First-principles data

We ran PBE on ordered Hf0.5Ti0.5Ge (Amm2) and found that its volume is 17.8 Å³ per atom.

When SnGe2 (P-6m2) ((0001)-plane biaxial strain: +1%) is calculated with PBE, the volume is 28.3 Å³ per atom.